Within DFT (r2SCAN), rhombohedral CsSbTe₂ [No. 160] is found to have an average volume per atom of 39.9 A^3/atom.
Within hybrid DFT (HSE06), monoclinic Sr₂As₂O₂Te₃ [No. 12] is found to have an incompressibility of 27 GPa.